First-principles data

compound  symmetry  case  functional  remark  work function [eV]
FeNi5  P4/mmm  (110) surface, 6.9 Å film  SOGGA  -  4.8
Rb3O4F  I4/mmm  (100) surface, 6.1 Å film  hybrid DFT (HSE06)  -  4.1
La3AuAg3 intermetallic  Imm2  (0 1 0)-oriented surface, t_film = 9.4 Å  hybrid DFT (HSE06)  -  3.2
TiIrZnGa  F-43m  (110) surface, 8.6 Å film  MS-PBEl  -  4.4
SrPdIn intermetallic  Pnma  (0 0 1)-oriented surface, t_film = 12.7 Å  hybrid DFT (HSE06)  -  2.6
NbV2W3Mo6 intermetallic  Cmmm  (0 1 0)-oriented surface, t_film = 4.7 Å  hybrid DFT (HSE06)  -  3.8
Sc3Pt2Ag3 intermetallic  P-62m  (10-10)-oriented surface, t_film = 6.3 Å  DFT (r2SCAN)  -  3.6
hafnium palladium silicide HfPd2Si2  I4/mmm  (1 0 0)-oriented surface, t_film = 5.8 Å  hybrid DFT (HSE06)  -  4.6
MnOF2  P21/c  (010) surface, 7.4 Å film  DFT-PBEsol  -  5.9
ordered NiGa0.8Al0.2(1 1 0) slab  P4/mmm  t_film = 4.1 Å  DFT-PBEsol  -  4.9
MnCo4Ga5  P4/mmm  (110) surface, 4.0 Å film  DFT (LDA)  -  4.7
EuCuGa3  I4mm  (100) surface, 4.2 Å film  DFT-PBEsol  not the ground state  4.1